First-principles data

CsBaP (cesium barium phosphide) (F$\bar{4}$3m, #216) by DFT-HSE06 → calculated band gap E$_{g}$ 1.53 eV
Sr2PdO3 (Immm) by a calculation of effective masses (r2SCAN on HSE06's structure, without spin-orbit coupling) → avg. m$_{h}$* 1.72 m_0, electron density-of-states effective mass 2.13 m_0, effective electron mass m$_{n}$* in the direction of lowest mass 0.18 m_0, effective electron mass m$_{n}$* in the direction of largest mass 14.94 m_0, energy separation to the next conduction band at the CBM 2.89 eV, hole DOS mass 6.36 m_0
PON (P2$_{1}$2$_{1}$2$_{1}$, #19) by the Bethe-Salpeter equation (on r2SCAN's bands) → BSE binding energy of the lowest singlet exciton 0.971 eV, energy separation from S$_{1}$ to the first bright excitonic state 203 meV, total oscillator strength f$_{tot}$ of the first bright exciton 3.97 per nm³, polarization-maximized oscillator strength of the lowest bright excitonic transition 11.9 per nm³, exciton singlet–triplet splitting 84.2 meV
Rb$_{2}$BeSiO$_{4}$ (C2, #5) by DFT-r2SCAN → density 3.49 g/cm^3, ΔE vs. competing phases 57 meV atom⁻¹, energy of cohesion 5.24 eV/atom
KNaO (P4/nmm) by DFT-r2SCAN → static relative permittivity 11.6
Cs$_{2}$Te (cesium telluride) (Pnma, #62) by DFT-HSE06 → calculated band gap E$_{g}$ 2.56 eV; vs observed: band gap 3.3 eV
SrZn$_{4}$O$_{5}$ (strontium zinc oxide) (Amm2, #38), temperature: 300, carriers: electrons, doping: 19 by DFT-r2SCAN → AMSET-calculated n-type mobility at room temperature along the axis with the second-highest mobility 135 cm² V⁻¹ s⁻¹, relative contribution of polar optical phonons to electron scattering in the pure crystal at room temperature 74 %, electron mobility at n = 10¹⁹ cm⁻³ and 300 K (AMSET) 127 cm² V⁻¹ s⁻¹, n-type electrical conductivity from AMSET at a carrier density of 10¹⁹ cm⁻³ and T = 300 K 203 S/cm, peak n-type ZT at room temperature with an assumed lattice thermal conductivity 0.09, electron DP constant 3.9 eV
SbICl$_{2}$ (Immm, #71) by optB88-vdW → density 3.95 g/cm^3